Q: What does r²SCAN give for monoclinic Ni$_3$SnS$_4$ (C2)?
A: The mean Bader basin volume (Ni) is 12.8 Å³, the mean Bader basin volume (Sn) is 18.9 Å³ and the mean Bader basin volume (S) is 22.1 Å³.

Task: estimate the r2SCAN shifted to the HSE06 gap result for monoclinic Be$_2$Si$_2$AsP$_3$ (C2).
Answer: theoretical onset above band gap 1.37 eV, onset of direct absorption at 10 per μm 3.83 eV, direct absorption at 589 nm 0.028 per μm and efficiency of an ideal solar cell 0.5 μm thick by direct absorption 3.1 %

Task: estimate the r²SCAN result for CuZnF5 (P21/c).
Answer: field gradient Vzz (Cu) 3.26 ×10²¹ V/m², field gradient's asymmetry (Cu) 0.66, quadrupole coupling size (Cu) 17.3 MHz, highest NQR line (Cu) 9.27 MHz, field gradient Vzz (Zn) -5.78 ×10²¹ V/m² and field gradient's asymmetry (Zn) 0.54

Task: estimate the r²SCAN result for monoclinic CsAl$_2$P$_5$O$_{16}$ (Pc).
Answer: energy of formation -2.6 eV/atom

Task: estimate the r2SCAN+rVV10 result for tin-119 Mössbauer spectra of monoclinic Y$_6$SnSb$_2$Te$_3$ (C2/m).
Answer: isomer shift against CaSnO3 or SnO2 (Sn) 1.85 mm/s, quadrupole splitting (Sn) -0.09 mm/s, field gradient Vzz (Sn) 1.04 ×10²¹ V/m² and field gradient's asymmetry (Sn) 0.48

Task: estimate the r²SCAN result for monoclinic K$_3$Na$_2$LiPoO$_6$ (Cc).
Answer: theoretical least direct gap with spin-orbit coupling 2.07 eV

Q: What does r2SCAN+rVV10 give for cubic La$_3$Pt$_3$Bi$_4$ (I$\bar{4}$3d)?
A: The plasma frequency is 1.63 eV, the rms Fermi velocity is 1.85 ×10⁵ m/s and the resistivity times mean free path is 39.0 ×10⁻¹⁶ Ω m².

Task: estimate the r²SCAN result for orthorhombic U$_3$Ni$_5$Al$_{19}$ (Cmcm).
Answer: mean Bader basin volume (U) 22.8 Å³, mean Bader basin volume (Ni) 27.2 Å³ and mean Bader basin volume (Al) 12.2 Å³

Q: What does HSE give for laitakarite (Bi$_4$Se$_2$S)?
A: The theoretical band gap with spin-orbit coupling is 0.00 eV.

Q: What does r²SCAN give for monoclinic Ca$_2$ScZrO$_6$ (P2$_1$/c)?
A: The elastic constant (C44) is 59.7 GPa, the elastic constant (C55) is 50.1 GPa, the elastic constant (C66) is 73.2 GPa, the elastic constant (C15) is 0.5 GPa, the elastic constant (C25) is 5.1 GPa and the elastic constant (C35) is -1.1 GPa.

Q: What does r²SCAN give for tetragonal La$_2$Pd$_4$InGe$_3$ (P$\bar{4}$m2)?
A: The shear modulus is 32.9 GPa, the Young's modulus is 89.7 GPa, the Poisson ratio is 0.37, the density is 8.52 g/cm³, the hydrostatic bulk modulus is 110 GPa and the universal anisotropy index is 0.85.

Task: estimate the r²SCAN result for monoclinic NiCuSn$_2$ (P2$_1$/m).
Answer: states at the Fermi level 0.35 per eV per atom

Task: estimate the r2SCAN+rVV10 result for orthorhombic LaTe$_2$ (Pma2).
Answer: states at the Fermi level per eV per atom of its element (La 5d) 0.084, states at the Fermi level per eV per atom of its element (La 4f) 0.021, states at the Fermi level per eV per atom of its element (Te 5s) 0.005 and states at the Fermi level per eV per atom of its element (Te 5p) 0.075

Q: What does r²SCAN give for tetragonal Zr$_4$GaSn (P4/mcc)?
A: The states at Fermi level with spin-orbit coupling is 0.79 per eV per atom.

Task: estimate the r2SCAN+rVV10 result for triclinic C$_7$H$_8$ClNO$_6$ (P$\bar{1}$).
Answer: elastic constant (C44) 4.4 GPa, elastic constant (C55) 7.2 GPa, elastic constant (C66) 17.1 GPa, elastic constant (C14) 0.5 GPa, elastic constant (C15) -4.4 GPa and elastic constant (C16) 10.4 GPa

Task: estimate the r²SCAN result for tetragonal Mn$_2$PdCuN (P4/mmm).
Answer: electrons per atom (filled shells, Mn 3d) 5.5, band centre from the Fermi level (filled shells, Mn 3d) -3.32 eV, electrons per atom (filled shells, Pd 4d) 9.5, band centre from the Fermi level (filled shells, Pd 4d) -3.21 eV, electrons per atom (filled shells, Cu 3d) 9.6 and band centre from the Fermi level (filled shells, Cu 3d) -3.44 eV